Task: estimate the PBEsol+DMFT result for trigonal Co₈Rh₅Ir₃ (P3m1).
Answer: largest paramagnetic-state d-shell local moment at long times 1.021 Bohr magnetons and maximum instantaneous local moment of a d shell 1.736 Bohr magnetons

Task: estimate the PBEsol+DMFT result for monoclinic Rh₂K₂SeS₃ (Cm).
Answer: largest paramagnetic-state d-shell local moment at long times 0.000 Bohr magnetons and maximum instantaneous local moment of a d shell 1.161 Bohr magnetons

Task: estimate the PBEsol+DMFT result for a neutral Y_{Ca} center in hexagonal Ni₂YCaAs₂ (P6₃/mmc) (36-atom cell).
Answer: largest paramagnetic-state d-shell local moment at long times 0.058 Bohr magnetons and maximum instantaneous local moment of a d shell 0.958 Bohr magnetons

Q: What does PBEsol+DMFT give for rhombohedral InTi₃N (R3̄m)?
A: The largest paramagnetic-state d-shell local moment at long times is 0.258 Bohr magnetons, the maximum instantaneous local moment of a d shell is 1.620 Bohr magnetons and the quasiparticle mass enhancement factor m*/mb is 1.325.

Task: estimate the PBEsol+DMFT result for the (110) surface of Cs2MnCl6 (Fm-3m) (7.2 Å film).
Answer: largest paramagnetic-state d-shell local moment at long times 3.233 Bohr magnetons and maximum instantaneous local moment of a d shell 3.445 Bohr magnetons

Task: estimate the PBEsol+DMFT result for A15 PdV₃.
Answer: largest paramagnetic-state d-shell local moment at long times 0.387 Bohr magnetons, maximum instantaneous local moment of a d shell 1.952 Bohr magnetons and quasiparticle mass enhancement factor m*/mb 1.403

Task: estimate the PBEsol+DMFT result for orthorhombic CrTi₂CN₂ (Immm).
Answer: largest paramagnetic-state d-shell local moment at long times 1.939 Bohr magnetons and maximum instantaneous local moment of a d shell 2.493 Bohr magnetons

Q: What does PBEsol+DMFT give for orthorhombic RuTa₅ (Cmmm)?
A: The largest paramagnetic-state d-shell local moment at long times is 0.000 Bohr magnetons, the maximum instantaneous local moment of a d shell is 1.514 Bohr magnetons and the quasiparticle mass enhancement factor m*/mb is 1.013.

Task: estimate the PBEsol+DMFT result for a Ni_{Al} center in D03-ordered AlFe₃ (1 in 8).
Answer: largest paramagnetic-state d-shell local moment at long times 2.323 Bohr magnetons and maximum instantaneous local moment of a d shell 2.615 Bohr magnetons

Task: estimate the PBEsol+DMFT result for trigonal Pt₂RhRu₃ (P3m1).
Answer: largest paramagnetic-state d-shell local moment at long times 0.132 Bohr magnetons, maximum instantaneous local moment of a d shell 1.595 Bohr magnetons and quasiparticle mass enhancement factor m*/mb 1.128

Task: estimate the PBEsol+DMFT result for a sheet of MnAs2F12 (P-1) (1 layer).
Answer: largest paramagnetic-state d-shell local moment at long times 4.917 Bohr magnetons and maximum instantaneous local moment of a d shell 4.925 Bohr magnetons

Q: What does PBEsol+DMFT give for a neutral N_{C} center in rhombohedral NbCrCN (R3m) (28-atom cell)?
A: The largest paramagnetic-state d-shell local moment at long times is 1.974 Bohr magnetons and the maximum instantaneous local moment of a d shell is 2.552 Bohr magnetons.